DFT results

According to LDA, monolayer AlGaTe$_3$ in the α-In$_2$Se$_3$ structure with atomic sequence Te–Al–Te–Ga–Te from bottom to top (reversed form (fourfold metal above) on the polar form's lattice, polar form being the one with its fourfold metal below) (remark: not checked against measurements; the polar form is unstable) has an electrostatic potential step ΔV (upper minus lower vacuum) of 1.172 V.
According to HSE06-D3(BJ) on r2SCAN+rVV10 geometries, a single SnSe$_2$ sheet on a polar monolayer In$_2$Te$_3$ substrate of the α-In$_2$Se$_3$ structure type (2×2 SnSe$_2$ on the tetrahedral side of a √3×√3 polar layer strained to match, 30° twist, P toward SnSe$_2$) (remark: not checked against measurements; rough, as the gap is nearly or fully closed) has an electrostatic potential step ΔV (upper minus lower vacuum) of 0.932 V.